Simulation summary

Compound; System; Theory; Remark; Result
hydroxylated α-cristobalite SiO2(101) (single silanols, 4.9 OH/nm²); "reaction O-Ge(OMe)3* + H2O → O-Ge(OH)(OMe)2* + MeOH (co-reactant's ligand exchange; following O-H* + Ge(OMe)4 → O-Ge(OMe)3* + MeOH; the grafted Ge is bonded to one O of the surface), 1.63 nm² surface cell"; HSE06-D3(BJ)//r2SCAN+rVV10; not checked against measurements; "energy of adsorption of the unreacted species (exothermic taken as negative) -0.76 eV; overall reaction energy ΔE (isolated reactants → isolated products) 0.12 eV; E_rxn at the preferred site among those considered (non-interacting reactants to non-interacting products) 0.04 eV; ΔE_rxn from separated reactants to products still adsorbed on the surface -0.63 eV; desorption energy of the gas-phase product 0.75 eV"
Ge(100)-(2×1), with one H on each dimer atom; etch step (*Ge)2(*GeH)GeCl + HF(g) → (*Ge)2GeClF + *GeH2 (HF breaking the Ge-Ge dimer bond), 1.28 nm² cell; HSE06-D3(BJ)//r2SCAN+rVV10; not checked against measurements; "adsorption energy of the pre-reaction complex (negative if exothermic) -0.32 eV; ΔE (separated reactants → product) -0.30 eV"
Si(100)-(2×1):H (one H per dimer atom); reaction Si-H* + Ti(C5Me5)(OMe)3 → Si-Ti(C5Me5)(OMe)2* + MeOH (ligand exchange on a hydrogen-ended surface), 1.18 nm² surface cell; rev-vdW-DF2//r2SCAN+rVV10; not checked against measurements; "energy of adsorption of the unreacted species (exothermic taken as negative) -0.71 eV; overall reaction energy ΔE (isolated reactants → isolated products) 0.55 eV; E_rxn at the preferred site among those considered (non-interacting reactants to non-interacting products) 0.31 eV; ΔE_rxn from separated reactants to products still adsorbed on the surface 0.41 eV; desorption energy of the gas-phase product 0.14 eV"